Calculated properties

intermetallic EuIrCuZn in R3m, #160 by DFT-PBEsol -> net magnetization 1.72 Bohr magnetons per atom
intermetallic ScZrRuIr in F-43m, #216 by DFT-HSE06 -> density of states within about 0.2 eV of the Fermi energy 0.154 states/eV per atom